Simulation summary

We ran r²SCAN on ScPt₂Al₄ (No. 62) and found that its ε2^inter(3 eV) is 12 and its ε2^inter(5 eV) is 7.3.

We ran r2SCAN+rVV10 on Tl₂HgPdCl₆ (No. 12) and found that its energy separation between the two highest valence bands is 0.34 eV.

When CaZrIr₂ (No. 123) is calculated with r²SCAN, the bulk modulus K is 129 GPa.

We ran r²SCAN on Y₂MnAlC (No. 123) (remark: metallic, and in good metals electrons carry most of the heat) and found that its K/G is 1.33, its longitudinal sound velocity vL is 6.15 km s⁻¹, its transverse acoustic velocity is 3.77 km s⁻¹, its Debye velocity is 4.16 km s⁻¹, its Debye temperature θD is 461 K and its minimum lattice thermal conductivity is 1.1 W/m·K.

We ran r²SCAN on Sc₂ZrAl (No. 119) and found that its magnitude of e²qQ/h at the Al site is 2.29 MHz and its maximum aluminum nuclear quadrupole resonance (NQR) frequency is 0.685 MHz.

We ran r²SCAN on ordered In₀.₅Al₀.₅O (No. 166) and found that its O 2p electron count per atom (filled states) is 5.1 and its occupied O 2p band centre relative to EF is -5.05 eV.

When SrAu (No. 11) is calculated with r²SCAN, the ε2^inter(3 eV) is 6.0 and the ε2^inter(5 eV) is 4.4.

We ran r2SCAN+rVV10 on Cs2IrBr2F4 (I4/mmm) and found that its net magnetization is 0.11 μB/atom.

When Ca₅Co₂Sc₂O₁₂ (No. 5) is calculated with r2SCAN+U shifted to the HSE06 gap, the refractive index in the long-wavelength limit is 2.12, the ε∞ is 4.49, the index of refraction n for 589 nm light is 2.23, the long-wavelength birefringence is 0.172, the double refraction for 589 nm light is 0.203 and the νd is 13.

We ran r²SCAN on S-phase MgCuAl₂ and found that its single-crystal elastic constant C44 is 51.6 GPa, its single-crystal elastic constant C55 is 78.8 GPa and its single-crystal elastic constant C66 is 41.9 GPa.

When CaPt₇Sb₂P₂ (No. 139) is calculated with r²SCAN, the σ_abs/V for a small spherical nanoparticle in water at λ = 400–700 nm is 13 μm²/μm³ and the σ_abs/V for a small spherical nanoparticle in water at λ = 700–1350 nm is 4.3 μm²/μm³.

We ran r2SCAN+rVV10 on C₁₆H₁₃NO₂S (No. 9) and found that its EFG tensor eigenvalue Vzz for N is -7.83 ×10²¹ V/m², its η of the EFG at N is 0.24, its magnitude of e²qQ/h at the N site is 3.87 MHz, its maximum nitrogen nuclear quadrupole resonance (NQR) frequency is 3.13 MHz, its EFG tensor eigenvalue Vzz for S is -23.2 ×10²¹ V/m² and its η of the EFG at S is 0.79.